DFT results

hexagonal GaN, antimony incorporated on the gallium sublattice, charge +1, spin 1/2, about C3v symmetry, nucleus: Ga with 4 N at 1.94 to 1.98 Å, 7.34 Å from the atom with the most spin | HSE | ⁶⁹Ga quadrupolar coupling constant CQ 8.92 MHz | η 0.00 | net unpaired spin inside the atomic Voronoi polyhedron 0.001 electrons